| Compound | Space group | Case | Functional | Calculated band-gap energy [eV] | experiment |
|---|---|---|---|---|---|
| Cu2 O3 S1 | P21/c | - | mBJ | 2.17 | - |
| SrSe (strontium selenide) | Pm-3m | in the BaSe lattice | LDA+SOC | 1.24 | unstrained SrSe (NaCl type, Fm-3m): optical gap = 3.73 eV (300 K, absorption edge) |
| CsScS2 (cesium scandium sulfide) | P63/mmc | under an applied pressure of 1 GPa | r2SCAN+SOC | 2.00 | - |
| InBiS2 (indium bismuth sulfide) | C2/m | under an applied pressure of 1.5 GPa | r2SCAN-L | 0.00 | - |
| Si | Pm-3m | biaxial ε∥ = +2.25%, (001) plane | DFT-r2SCAN | 0.00 | unstrained Si (diamond, Fd-3m): band gap = 1.11 eV (298 K) |
| Hf-Pd-Al compound Hf3Pd2Al3 | P-62m | in the Hf3Pd2In3 lattice | rev-vdW-DF2 | 0.00 | - |
| Ag2 Ge1 Hg1 Se4 | Pmn21 | biaxial ε∥ = +2%, (001) plane | DFT-HSE06 | 0.56 | - |
| Fe-In compound Fe2In3 | P-3m1 | biaxial ε∥ = -1%, (0001) plane | DFT-r2SCAN | 0.00 | - |
| L10 PdAu | P4/mmm | - | vdW-DF-C09 | 0.00 | - |
| KAlTe2 (potassium aluminum telluride) | Cccm | - | DD-r2SCANH | 2.95 | - |
| Pt-Co-Al compound PtCo5Al6 | Cmmm | - | DFT-r2SCAN | 0.00 | - |
| Pb7Bi3O2 (lead bismuth oxide) | I4/mmm | - | HSE03 | 0.00 | - |